{"formula": "monoclinic CaRu₂O₅", "sg": "P2₁/c", "xc": "r2SCAN meta-GGA", "calculated density [g/cm^3]": 6.19, "formation energy with respect to competing phases [meV/atom]": 55, "cohesive energy [eV/atom]": 5.30, "electronic density of states at the Fermi level N(E_F) [per eV per atom]": 0.27}
{"formula": "cubic TaReOsAl", "sg": "F-43m", "xc": "r2SCAN meta-GGA", "calculated density [g/cm^3]": 16.12, "formation energy with respect to competing phases [meV/atom]": 105, "cohesive energy [eV/atom]": 7.25, "electronic density of states at the Fermi level N(E_F) [per eV per atom]": 0.57}
{"formula": "monoclinic W₂Te₃", "sg": "C2/m", "xc": "r²SCAN+rVV10", "calculated density [g/cm^3]": 9.58, "formation energy with respect to competing phases [meV/atom]": 149, "cohesive energy [eV/atom]": 4.82, "electronic density of states at the Fermi level N(E_F) [per eV per atom]": 0.21}
{"formula": "monoclinic BaW₂O₇", "sg": "P2₁/c", "xc": "r²SCAN+rVV10", "calculated density [g/cm^3]": 7.72, "formation energy with respect to competing phases [meV/atom]": -4, "cohesive energy [eV/atom]": 6.57}
{"formula": "NaCaNb3W3O18", "sg": "P-3m1", "xc": "r2SCAN meta-GGA", "calculated density [g/cm^3]": 5.59, "formation energy with respect to competing phases [meV/atom]": 119, "cohesive energy [eV/atom]": 6.32}
{"formula": "tetragonal La₆NiAl₄SiO₁₈", "sg": "I4/mmm", "xc": "HSE06 hybrid DFT", "calculated density [g/cm^3]": 6.73, "formation energy with respect to competing phases [meV/atom]": 41}
{"formula": "W3As4Se12", "sg": "P31m", "xc": "optB86b-vdW", "calculated density [g/cm^3]": 6.53, "formation energy with respect to competing phases [meV/atom]": 102}
{"formula": "rhombohedral Ba₄Mo₂ReO₁₂", "sg": "R-3m", "xc": "r²SCAN+U", "calculated density [g/cm^3]": 7.05, "formation energy with respect to competing phases [meV/atom]": 30}